DFT results

According to HSE06, Sn substituting for In (next to 4 Sb) in In3NSb2 (I-4m2) (1 in 15) has a ΔE_sub of 0.34 eV.
At the r²SCAN level, a neutral Fe-on-Si antisite (9-fold site) in Zr2FeSi2 (C2/m) (30-atom cell) shows an average outward relaxation of the first-neighbor shell around the defect of -0.029 angstrom and a greatest distance moved by any host atom of 0.091 angstrom.
According to TASK, the (11-20) facet of YInSn (P3m1) (4.6 Å film) has a density of states within about 0.2 eV of the Fermi energy of 0.504 states/eV per atom.
According to HSE06, the (110) facet of Rb₂RhCo₂S₄ (Fmmm) (7.4 Å film) has a highest spin moment of any atom of 1.889 μ_B.
According to r2SCAN+SOC, the (11-20) facet of FrCrSe₂ (R3m) (5.8 Å film) has a net spin moment of 0.75 Bohr magnetons per atom.
At the HSE06 level, Li substituting for Sn in rock-salt SnSe (Fm-3m) (1 in 16) (remark: doubtful) shows a ΔE_sub of -1.37 eV.
According to HISS, a neutral Se vacancy in a sheet of In2SeS (32-atom cell) has a computed widest gap in the density of states around E_F of 1.814 eV and a computed gap between the highest occupied and lowest unoccupied levels of 1.814 eV.
According to optB88-vdW, Al_{Si} (next to 10 Mo) in ordered W₀.₅Mo₄.₅Ge₂Si (P1) (1 in 4) has a density of states within about 0.4 eV of the Fermi energy of 0.611 states/eV per atom.
At the PBEsol level, GdTe₂ (gadolinium ditelluride) (P4/nmm) (remark: doubtful) shows a density of states within about 0.2 eV of the Fermi energy of 0.704 states/eV per atom.
According to HSE06, the (110) facet of CoPt₄Ni (P4/mmm) (7.7 Å film) (remark: doubtful: it includes the strain energy of another functional's geometry) has a γ_surf of 2.05 J m-2.
According to PBEsol, Ru2Co2NiAl5 (R-3m) has a volume of 12.1 Å^3/atom.
At the PBEsol level, Cd_{Zn} in rock-salt zinc oxide (Fm-3m) (1 in 16) shows a ΔE_sub of 1.03 eV.
At the mBEEF level, ordered K₀.₅Li₀.₅NbO₃ (R3) (remark: doubtful) shows a volume of 12.9 Å^3/atom.
At the PBEsol level, the (100) facet of Co₂PdNi₃ (C2/m) (8.2 Å film) shows a γ_surf of 2.16 J m-2.
According to vdW-DF-cx, Cs2TlTiCl6 (R-3) has a highest spin moment of any atom of 0.909 μ_B.
According to r²SCAN, Al3GaSe6 (Cm) has a formation energy of -0.92 eV per atom.